The (10-10) surface of Ba2CuZn [P63/mmc] (11.6 Å film) was studied in PET-OMat-S (machine-learned potential), where its surface energy equals 0.42 J/m2.
Within r2SCAN meta-GGA, Zr2Ti2VN5(110) surface [I4mm, no. 107] (4.4 Å thick) is found to have a work function of 2.47 eV.
Within HLE17, BaPtIn5 [P4/mmm, no. 123] is found to have a density of states within about 0.4 eV of the Fermi level of 0.402 states/eV per atom.
layered perovskite Sr2MoO4 was studied in PBEsol+DMFT, where its largest lasting moment of a d shell in the paramagnet equals 0.860 μB, its largest instantaneous moment of a d shell equals 1.851 μB and its mass enhancement of the quasiparticles equals 2.011.
Within DFT (PBEsol), the (110) surface of SrCaHgP2 [Cmc21] (12.3 Å film) is found to have an ionization energy of 3.10 eV.
Neutral antisite In on the Y sublattice (site 2 of 2) in YIn3 [C2/m, no. 12] (cell size N_atoms = 36) was studied in r2SCAN meta-GGA, where its density of states within about 0.4 eV of the Fermi level equals 0.402 states/eV per atom.
Within DFT-LDA, a neutral Zn vacancy in ZnGa2S2Te2 [P1] (35-atom cell, from the pure elements) (remark: doubtful: it includes the strain energy of another functional's geometry) is found to have a defect formation energy of 2.28 eV.
Within r2SCAN meta-GGA, Bi substituting for In in YInO3 [P63cm] (1 in 6) is found to have a substitution energy of 2.18 eV.
Within r2SCAN meta-GGA, a Mo substitutional on Mn in MnPt4PdAs [P4/mmm, no. 123] (1/4 substitution) is found to have a substitution energy of 1.17 eV.
A (010)-oriented film of TlCdSb (approximately 10 Å thick, with Hg on the outermost Tl sites) was studied in r2SCAN meta-GGA, where its work function equals 4.57 eV.
A neutral Mo vacancy (site 4 of 4) in Mo2S3Te [Pmm2] (24-atom cell) was studied in HSE06 hybrid DFT, where its calculated gap between filled and empty levels equals 0.000 eV and its largest spin moment on one atom equals 0.468 μB.
HfTaGe [I4/mmm, no. 139] was studied in MACE-MPA-0 (machine-learned potential) (remark: without LO-TO splitting), where its top optical phonon equals 225 cm-1.
Within DFT-LDA, NiPtSi4 [P4/mmm, no. 123] is found to have a density of states within about 0.4 eV of the Fermi level of 0.302 states/eV per atom.
The (100) surface of rutile CrO2 [P42/mnm] (6.6 Å film) was studied in DFT (PBEsol), where its surface energy equals 1.19 J/m2.
Within r2SCAN meta-GGA, a P substitutional on vanadium in rutile VO2 (1/8 substitution) is found to have a substitution energy of 1.85 eV.
Within HISS, V2FePt3(010) surface [Cmmm, no. 65] (5.7 Å thick) (remark: not the ground state) is found to have a net moment of 1.58 μB/atom.
Within HSEsol, the (100) surface of Ba2SrFeO6 [I4/m] (5.9 Å film) is found to have a largest spin moment on one atom of 2.303 μB.
A neutral Mo vacancy in CuMoO4 [Cmcm] (36-atom cell) was studied in r²SCAN+rVV10, where its calculated widest gap near the Fermi level equals 0.761 eV and its calculated gap between filled and empty levels equals 0.761 eV.
BaNiO3 [P63mc, no. 186] was studied in TASK, where its calculated widest gap near the Fermi level equals 1.545 eV and its calculated gap between filled and empty levels equals 1.545 eV.
Within HSE06 hybrid DFT, a Ge substitutional on Mg in MgTa2O6 [P42/mnm, no. 136] (1/4 substitution) is found to have a lattice constant a of 4.749 Å, a lattice constant c of 9.276 Å, a mean distance from the doped site to its 6 nearest neighbours of 2.209 Å and a change in volume per atom of 2.109 %.
Zn substituting for Si in TaNiSi [R-3m] (1 in 8) was studied in rev-vdW-DF2, where its density of states within about 0.4 eV of the Fermi level equals 0.574 states/eV per atom.
Within rVV10, BaSeS [Cmcm, no. 63] is found to have a volume of 30.7 Å³/atom.
Ba3Sr2Ca [Cmmm] was studied in SG4, where its density of states within about 0.2 eV of the Fermi level equals 1.393 states/eV per atom.
Within DFT-LDA, Au4Ag3Sn2(100) surface [C2/m, no. 12] (4.4 Å thick) is found to have a work function of 4.27 eV.
Within r2SCAN meta-GGA, a Ga substitutional on Si in WCoGe2Si2 [P4/mmm, no. 123] (dopant: Ga, 25%) is found to have a density of states within about 0.4 eV of the Fermi level of 0.229 states/eV per atom.
A Cr substitutional on Co in cubic Laves phase TiCo2 (dopant: Cr, 6.25%) was studied in r2SCAN meta-GGA, where its lattice constant a equals 6.595 Å, its mean distance from the doped site to its 6 nearest neighbours equals 2.291 Å and its change in volume per atom equals 0.737 %.
NbWMoSe6 [Cm, no. 8] was studied in rev-vdW-DF2, where its density of states within about 0.4 eV of the Fermi level equals 0.387 states/eV per atom.
Mg2Pt4Al3Ga [Pmm2] was studied in BEEF-vdW, where its calculated band gap equals 0.00 eV.
Within DFT (PBEsol), Co2Pd2Ni [R3m, no. 160] is found to have a lowest optical phonon at the zone centre (negative if imaginary) of 68.47 cm⁻¹.
Within DFT-LDA, a Bi substitutional on S (site 2 of 2) in Ga3Se2S [P3m1, no. 156] (1/6 substitution) (remark: doubtful: it includes the strain energy of another functional's geometry) is found to have a substitution energy of 2.60 eV.
Within rev-vdW-DF2, a neutral Zn vacancy (next to 4 S) in Cd3Zn3S4Se2 [P-4m2] (24-atom cell, from the pure elements) (remark: doubtful: it includes the strain energy of another functional's geometry) is found to have a defect formation energy of 4.00 eV.
Within DFT (PBEsol), neutral antisite Ti on the Cu sublattice in Ti2CuAl [Pmmm, no. 47] (cell size N_atoms = 32) is found to have a density of states within about 0.4 eV of the Fermi level of 0.959 states/eV per atom.